First-principles data

SnF4 (001) surface, ligand transfer F* + TiCl4 → Cl* + TiFCl3, which hands Cl to a top Sn atom (originally bonded to 6 F; already with 1 Cl in place of as many F), 1.65 nm² cell
functional: HSE06-D3(BJ)//r2SCAN+rVV10
remark: r2SCAN+rVV10 missed its lab check on barriers; a lower path may exist; the product has a lower form; the saddle may be that of another motion
overall activation barrier including product desorption (maximum energy increase from any state to a subsequent one): 1.86 eV

reactant complex of the gas-phase reaction MoCp2 + Si(OH)(CH3)(OSiH3)2 → MoH(OSi(CH3)(OSiH3)2)Cp2, triplet; second reactant: a molecular model of a silanol beside a methyl; surface modeled: a low-k organosilicate
functional: ωB97X-D3(BJ)
ΔS(298 K, 1 bar) relative to separated reactants: -184.4 J/(mol K)
sum of Hirshfeld atomic charges Σq over the fragment from reactant 1: 0.08 e
summed atomic spin populations Σρ_spin of the reactant 1 fragment: 1.96

freestanding Hf0.5Zr0.5O2 membrane with (011) faces and 6 cation layers, derived from the polar oIII polymorph (Pca2_1), polar axis c, Hf and Zr in alternate planes, with 1 × (OH⁻ added on the positive face and H⁺ added on the negative face) per 37 Å² cell
functional: r2SCAN+rVV10
remark: not checked against measurements; the bare film is only metastable; sensitive to the arrangement of H
change in ionization potential relative to the bare film (from the bulk VBM, averaged over both surfaces): -0.15 eV

the reaction RuCp2* → Ru(Cp)* + (Cp)* on Ru(0001) precovered with 7.5 CO per nm², 1.59 nm² cell
functional: optB88-vdW//rev-vdW-DF2
remark: the same calculation in rev-vdW-DF2 missed its lab check on clean surfaces' barriers; any barrier to entering the layer is left out; DFT didn't follow the whole path
energy of the activated complex relative to the reactant in the gas phase: -0.26 eV